Calculated properties

Ba2Zr2N3F3 (space group P-4m2) was studied in PET-MAD-S 1.6+D3(BJ) (machine-learned potential), where its elastic modulus C11 equals 213.6 GPa, its elastic modulus C12 equals 84.48 GPa, its elastic modulus C13 equals 63.47 GPa, its elastic modulus C33 equals 218.5 GPa and its elastic modulus C44 equals -152.8 GPa.

Within PBE+D4, orthorhombic Na2ZnSi2O6 (space group Fdd2, no. 43) (+2.25% uniaxial strain along [010], other dimensions held) is found to have a calculated minimum vertical band gap of 3.743 eV.

Within PBE+D3(BJ), Li2TeO3 (space group C2/c) (-2.4% biaxial strain in the (001) plane) is found to have an electron effective mass of 1.35 m_0.

Li2NbBiO6 (space group R3) (-2.4% uniaxial strain along [1-100]) was studied in PBEsol (remark: doubtful), where its hole effective mass mh* harmonically averaged over directions equals 1.694 m_0.

rhombohedral MgCdSn2O6 (space group R3, no. 146) (at 9 GPa) was studied in HSE06@PBE, where its calculated minimum vertical band gap equals 3.527 eV.

Within LDA, monoclinic PbHg5S3Se3 (space group Cm, no. 8) is found to have an average volume per atom of 27.2 Å³/atom.

Within rev-vdW-DF2, hexagonal BAs (space group P63/mmc, no. 194) is found to have a density ρ of 3.902 g/cm^3, a mean nearest-neighbour distance of 1.949 Å, a lattice parameter a of 3.375 Å and an As-site bond length averaged over the 3 nearest neighbours of 1.949 Å. When BAs (zincblende, F-43m) is measured, the density is 5.22 g/cm³ (300 K).

rhombohedral ordered Cd0.2Zn0.8S (space group R3m, no. 160) was studied in PW91, where its hole effective mass mh* harmonically averaged over directions equals 0.544 m_0.

Hf3VCN3 (space group Amm2) (+1.5% shear strain between [010] and [001]) was studied in LAK (remark: doubtful), where its strain energy Es equals 1.356 meV/atom and its shear component of the stress tensor equals 2.499 GPa.

Within PBEsol, Au2NiSn3 (space group R-3c) is found to have an average volume per atom of 20.5 Å³/atom.

Within r2SCAN, 4H-SiC (+2% uniaxial strain along [0001]) is found to have a calculated electronic band gap of 2.46 eV. Measurements on unstrained SiC (4H, P63mc) find a band gap of 3.26 eV (300 K).

Within PBE+U, NaAgCrF6 (space group P321) is found to have a largest on-site spin moment of 2.830 Bohr magnetons.